Simulation summary

With r2SCAN+rVV10, we obtain for the reaction N-H* + SiMe3(NMe2) → N-SiMe3* + HNMe2 (first ligand exchange) on α-cristobalite SiO2(101) with 4.9 NH2 per nm² (1.63 nm² cell) (remark: the surface is metastable, as it has a lower form) a H-N distance at the transition state (a bond that the reaction forms) of 1.10 Å, a Si-N distance at the transition state (a bond that the reaction forms) of 2.44 Å, a N-H distance at the transition state (a bond that the reaction breaks) of 1.58 Å, a Si-N distance at the transition state (a bond that the reaction breaks) of 1.89 Å and a lower bound on the transition state's imaginary frequency of 169 cm-1.

With r2SCAN+rVV10, we obtain for the reaction O-H* + Hf(NMe2)4 → O-Hf(NMe2)3* + HNMe2 (Hf(NMe2)4 = tetrakis(dimethylamido)hafnium) on β-Si3N4(0001) with 6.0 OH and 6.0 NH per nm² (1.50 nm² cell) (remark: the slab has a lower form) a H-N distance at the transition state (a bond that the reaction forms) of 1.34 Å, a Hf-O distance at the transition state (a bond that the reaction forms) of 3.83 Å, a O-H distance at the transition state (a bond that the reaction breaks) of 1.16 Å, a Hf-N distance at the transition state (a bond that the reaction breaks) of 2.14 Å, a lower bound on the transition state's imaginary frequency of 359 cm-1 and a zero-point correction to the transition-state energy (relative to the separated reactants) of -0.04 eV.

Calculations on the reaction SiMe(NMe2)3 → C7H20N3Si* + H* (by C-H scission, with the H going to the surface's N; SiMe(NMe2)3 = tris(dimethylamino)(methyl)silane) on clean TiN(100) (1.16 nm² surface unit cell) with r2SCAN+rVV10 yield a H-N distance at the transition state (a bond that the reaction forms) of 1.19 Å, a C-H distance at the transition state (a bond that the reaction breaks) of 1.54 Å and a lower bound on the transition state's imaginary frequency of 718 cm-1.

With r2SCAN+rVV10, we obtain for the reaction O-H* + Zr(NMe2)4 → O-Zr(NMe2)3* + HNMe2 (first ligand exchange) on OH-terminated amorphous Ta2O5 (4.7 OH/nm²) (surface cell area 1.27 nm²) (remark: one patch of a glass that a learned potential made) a H-N distance at the transition state (a bond that the reaction forms) of 1.58 Å, a Zr-O distance at the transition state (a bond that the reaction forms) of 2.22 Å, a O-H distance at the transition state (a bond that the reaction breaks) of 1.06 Å, a Zr-N distance at the transition state (a bond that the reaction breaks) of 2.26 Å and a lower bound on the transition state's imaginary frequency of 52 cm-1.

Calculations on the reaction C4H4N* + H* → pyrrole at a full inhibitor layer of pyrrole (bound by pyrrole + OH* → C4H4N* + H2O; 3.3 per nm²) on amorphous HfO2 with 6.7 OH per nm² (1.19 nm² cell) with r2SCAN+rVV10 (remark: one patch of a glass that a learned potential made) yield a H-N distance at the transition state (a bond that the reaction forms) of 1.26 Å, a O-H distance at the transition state (a bond that the reaction breaks) of 1.24 Å, a N-Hf distance at the transition state (a bond that the reaction breaks) of 2.38 Å, a lower bound on the transition state's imaginary frequency of 851 cm-1 and a zero-point correction to the activation barrier of -0.12 eV.

Calculations on the reaction O-H* + SiMe3(NMe2) → O-SiMe3* + HNMe2 (first ligand exchange) on hydroxylated hexagonal La2O3(0001), with 10.0 OH per nm² (1.20 nm² cell) with r2SCAN+rVV10 yield a H-N distance at the transition state (a bond that the reaction forms) of 1.60 Å, a Si-O distance at the transition state (a bond that the reaction forms) of 1.77 Å, a O-H distance at the transition state (a bond that the reaction breaks) of 1.03 Å, a Si-N distance at the transition state (a bond that the reaction breaks) of 2.09 Å and a lower bound on the transition state's imaginary frequency of 74 cm-1.

With r2SCAN+rVV10, we obtain for the reaction H2 → H* + H* (with one H going to the surface's N) on bare cubic TaN(100), distorted (1.54 nm² surface unit cell) (remark: a structure isn't fully relaxed; the ideal slab's distortion is peculiar to this cell) a H-N distance at the transition state (a bond that the reaction forms) of 1.32 Å, a H-H distance at the transition state (a bond that the reaction breaks) of 1.04 Å and a lower bound on the transition state's imaginary frequency of 1322 cm-1.

With r2SCAN+rVV10, we obtain for the reaction O-SnMe(NMe2)2* + H2O → O-SnMe(NMe2)(OH)* + HNMe2 (co-reactant's ligand exchange; following O-H* + SnMe(NMe2)3 → O-SnMe(NMe2)2* + HNMe2; the grafted Sn is bonded to two O of the surface) on OH-terminated amorphous InGaZnO4 (6.9 OH/nm²) (surface cell area 1.16 nm²) (remark: one patch of a glass that a learned potential made) a H-N distance at the transition state (a bond that the reaction forms) of 1.41 Å, a Sn-O distance at the transition state (a bond that the reaction forms) of 2.28 Å, a O-H distance at the transition state (a bond that the reaction breaks) of 1.14 Å, a Sn-N distance at the transition state (a bond that the reaction breaks) of 2.22 Å and a lower bound on the transition state's imaginary frequency of 545 cm-1.

With r2SCAN+rVV10, we obtain for the reaction O-H* + Mo(NMe2)4 → O-Mo(NMe2)3* + HNMe2 (Mo(NMe2)4 = tetrakis(dimethylamido)molybdenum) on a-TiO2 with a surface OH coverage of 4.1 per nm² (1.46 nm² surface unit cell) (remark: one patch of a glass that a learned potential made) a H-N distance at the transition state (a bond that the reaction forms) of 1.49 Å, a Mo-O distance at the transition state (a bond that the reaction forms) of 2.29 Å, a O-H distance at the transition state (a bond that the reaction breaks) of 1.07 Å, a Mo-N distance at the transition state (a bond that the reaction breaks) of 2.12 Å, a lower bound on the transition state's imaginary frequency of 327 cm-1 and a zero-point correction to the transition-state energy (relative to the separated reactants) of 0.14 eV.

With r2SCAN+rVV10, we obtain for the reaction H2 → H* + H* (with one H going to the surface's N) on bare tetragonal W2N(001), of the β-Mo2N type (1.46 nm² cell) (remark: the slab has a lower form) a H-N distance at the transition state (a bond that the reaction forms) of 1.24 Å, a H-H distance at the transition state (a bond that the reaction breaks) of 1.20 Å and a lower bound on the transition state's imaginary frequency of 1091 cm-1.

With r2SCAN+rVV10, we obtain for the reaction O-H* + SiMe3(NMe2) → O-SiMe3* + HNMe2 (first ligand exchange) on GaN(0001), with OH on three in four of the top Ga atoms and H2O on the rest (surface cell area 1.05 nm²) (remark: the polar slab has an unscreened field) a H-N distance at the transition state (a bond that the reaction forms) of 1.02 Å, a Si-O distance at the transition state (a bond that the reaction forms) of 2.06 Å, a O-H distance at the transition state (a bond that the reaction breaks) of 2.24 Å, a Si-N distance at the transition state (a bond that the reaction breaks) of 1.93 Å and a lower bound on the transition state's imaginary frequency of 68 cm-1.

With r2SCAN+rVV10, we obtain for the reaction O-H* + Ta(NMe2)5 → O-Ta(NMe2)4* + HNMe2 (Ta(NMe2)5 = pentakis(dimethylamido)tantalum) on amorphous Al2O3 with 7.2 OH per nm² (1.11 nm² cell) (remark: one patch of a glass that a learned potential made; other bonds change too; the slab has a lower form) a H-N distance at the transition state (a bond that the reaction forms) of 1.50 Å, a Ta-O distance at the transition state (a bond that the reaction forms) of 2.15 Å, a O-H distance at the transition state (a bond that the reaction breaks) of 1.09 Å, a Ta-N distance at the transition state (a bond that the reaction breaks) of 2.25 Å, a lower bound on the transition state's imaginary frequency of 422 cm-1 and a zero-point correction to the transition-state energy (relative to the separated reactants) of -0.03 eV.

Calculations on the reaction O-H* + Hf(NMe2)4 → O-Hf(NMe2)3* + HNMe2 (first ligand exchange) on 4H-SiC(0001), with one OH on each top Si atom (surface cell area 0.98 nm²) with r2SCAN+rVV10 (remark: on the hexagonally stacked one of this polytype's two terraces) yield a H-N distance at the transition state (a bond that the reaction forms) of 1.35 Å, a Hf-O distance at the transition state (a bond that the reaction forms) of 3.12 Å, a O-H distance at the transition state (a bond that the reaction breaks) of 1.17 Å, a Hf-N distance at the transition state (a bond that the reaction breaks) of 2.15 Å and a lower bound on the transition state's imaginary frequency of 717 cm-1.

Calculations on the reaction O-H* + Ti(NMe2)4 → O-Ti(NMe2)3* + HNMe2 (first ligand exchange) on hydroxylated m-ZrO2(-111) with 4.5 bridging OH groups per nm² (surface cell area 1.33 nm²) with r2SCAN+rVV10 yield a H-N distance at the transition state (a bond that the reaction forms) of 1.32 Å, a Ti-O distance at the transition state (a bond that the reaction forms) of 2.06 Å, a O-H distance at the transition state (a bond that the reaction breaks) of 1.21 Å, a Ti-N distance at the transition state (a bond that the reaction breaks) of 2.13 Å and a lower bound on the transition state's imaginary frequency of 922 cm-1.

Calculations on the reaction O-H* + SiMe3(NMe2) → O-SiMe3* + HNMe2 (SiMe3(NMe2) = (dimethylamino)trimethylsilane) on native copper oxide modeled as Cu2O(100) with 5.6 bridging OH nm⁻² (1.43 nm² surface unit cell) with r2SCAN+rVV10 yield a H-N distance at the transition state (a bond that the reaction forms) of 1.05 Å, a Si-O distance at the transition state (a bond that the reaction forms) of 2.33 Å, a O-H distance at the transition state (a bond that the reaction breaks) of 1.71 Å, a Si-N distance at the transition state (a bond that the reaction breaks) of 1.90 Å, a lower bound on the transition state's imaginary frequency of 105 cm-1 and a zero-point correction to the transition-state energy (relative to the separated reactants) of 0.08 eV.

Calculations on the reaction C6H6N* + H* → aniline at a full inhibitor layer of aniline (bound by aniline + OH* → C6H6N* + H2O; 3.6 per nm²) on wurtzite CoO(0001) with 5.7 bridging OH per nm² (a model of cobalt's native oxide) (1.40 nm² cell) with r2SCAN+rVV10 yield a H-N distance at the transition state (a bond that the reaction forms) of 1.34 Å, a O-H distance at the transition state (a bond that the reaction breaks) of 1.21 Å, a N-Co distance at the transition state (a bond that the reaction breaks) of 2.08 Å, a lower bound on the transition state's imaginary frequency of 1108 cm-1 and a zero-point correction to the activation barrier of -0.09 eV.

Calculations on the reaction NMe2* + H* → HNMe2 (ligand's removal by adsorbed hydrogen; following HNMe2 → NMe2* + H*) on clean iridium (111) surface (surface cell area 1.02 nm²) with r2SCAN+rVV10 yield a H-N distance at the transition state (a bond that the reaction forms) of 1.64 Å, a H-Ir distance at the transition state (a bond that the reaction breaks, shortest of 3) of 1.69 Å, a H-Ir distance at the transition state (a bond that the reaction breaks, longest of 3) of 2.92 Å, a N-Ir distance at the transition state (a bond that the reaction breaks, shorter of two) of 2.03 Å, a N-Ir distance at the transition state (a bond that the reaction breaks, longer of two) of 3.64 Å and a lower bound on the transition state's imaginary frequency of 878 cm-1.

Calculations on the reaction N-H* + ZrCp(NMe2)3 → N-Zr(C5H5)(NMe2)2* + HNMe2 (first ligand exchange) on AlN(10-10) with NH2 on every surface Al and H on every surface N, one per atom (surface cell area 0.93 nm²) with r2SCAN+rVV10 yield a H-N distance at the transition state (a bond that the reaction forms) of 1.27 Å, a Zr-N distance at the transition state (a bond that the reaction forms) of 2.48 Å, a N-H distance at the transition state (a bond that the reaction breaks) of 1.33 Å, a Zr-N distance at the transition state (a bond that the reaction breaks) of 2.29 Å and a lower bound on the transition state's imaginary frequency of 1141 cm-1.

With r2SCAN+rVV10, we obtain for the reaction O-H* + ZrCp(NMe2)3 → O-Zr(C5H5)(NMe2)2* + HNMe2 (first ligand exchange) on hydroxylated ZnO (wurtzite) (0001), 5.6 bridging OH/nm^2 (surface cell area 1.08 nm²) (remark: other bonds change too; the polar slab has an unscreened field) a H-N distance at the transition state (a bond that the reaction forms) of 1.43 Å, a Zr-O distance at the transition state (a bond that the reaction forms) of 2.09 Å, a O-H distance at the transition state (a bond that the reaction breaks) of 1.10 Å, a Zr-N distance at the transition state (a bond that the reaction breaks) of 2.37 Å and a lower bound on the transition state's imaginary frequency of 312 cm-1.

With r2SCAN+rVV10, we obtain for the reaction C6H6N* + H2 → aniline + H* at a full inhibitor layer of aniline (bound by aniline → C6H6N* + ½ H2; 2.6 per nm²) on bare Mo(110) (1.54 nm² cell) a H-N distance at the transition state (a bond that the reaction forms) of 1.53 Å, a H-H distance at the transition state (a bond that the reaction breaks) of 1.92 Å, a N-Mo distance at the transition state (a bond that the reaction breaks, shorter of two) of 2.14 Å, a N-Mo distance at the transition state (a bond that the reaction breaks, longer of two) of 2.51 Å, a C-Mo distance at the transition state (a bond that the reaction breaks, shortest of 9) of 2.18 Å and a C-Mo distance at the transition state (a bond that the reaction breaks, longest of 9) of 2.65 Å.

Calculations on the reaction O-H* + SiMe3(NMe2) → O-SiMe3* + HNMe2 (SiMe3(NMe2) = (dimethylamino)trimethylsilane) on Si0.5Ge0.5(100), with OH on each dimer's Si and H on its Ge, on alternate sides of the row (1.22 nm² surface unit cell) with r2SCAN+rVV10 (remark: one random arrangement of the alloy) yield a H-N distance at the transition state (a bond that the reaction forms) of 1.04 Å, a Si-O distance at the transition state (a bond that the reaction forms) of 2.31 Å, a O-H distance at the transition state (a bond that the reaction breaks) of 1.69 Å, a Si-N distance at the transition state (a bond that the reaction breaks) of 1.90 Å, a lower bound on the transition state's imaginary frequency of 97 cm-1 and a zero-point correction to the transition-state energy (relative to the separated reactants) of 0.12 eV.